Computed values

- bare Rh(111), ordered monolayer of the carboxylic acid C3H6O2 (R-COOH → RCOO* + ½ H2, R = ethyl), 5.36 molecules per nm², 1 per cell: rev-vdW-DF2 (remark: not checked against measurements) SAM formation energy per molecule vs the unfunctionalized surface and gas-phase precursor (negative if exothermic) -1.00 eV, ΔE$_{rxn}$ per unit area (vs uncoated surface + gas, negative if exothermic) -5.4 eV/nm², bare-surface work function Φ$_0$ 5.46 eV
- bare Ni(111), ordered monolayer of the thiol C11H24S (R-SH → RS* + ½ H2, R = undecyl), 4.81 molecules per nm², 1 per cell: rev-vdW-DF2 (remark: not checked against measurements) SAM formation energy per molecule vs the unfunctionalized surface and gas-phase precursor (negative if exothermic) -2.51 eV, ΔE$_{rxn}$ per unit area (vs uncoated surface + gas, negative if exothermic) -12.1 eV/nm², bare-surface work function Φ$_0$ 5.38 eV
- pristine Al(111), ordered monolayer of the thiol C10H5F17S (R-SH → RS* + ½ H2, R = 1H,1H,2H,2H-perfluorodecyl), packing density 2.9 molecules/nm², 1 per supercell: optB88-vdW on rev-vdW-DF2 geometries (remark: not checked against measurements; a thicker slab binds a little more weakly) SAM formation energy per molecule vs the unfunctionalized surface and gas-phase precursor (negative if exothermic) -2.32 eV
- pristine Cu(100), ordered monolayer of the carboxylic acid C12H22O2 (R-COOH → RCOO* + ½ H2, R = undec-10-enyl), packing density 5.26 molecules/nm², 2 per supercell: BEEF-vdW on rev-vdW-DF2 geometries (remark: not checked against measurements) SAM formation energy per molecule vs the unfunctionalized surface and gas-phase precursor (negative if exothermic) -1.14 eV, bare-surface work function Φ$_0$ 4.73 eV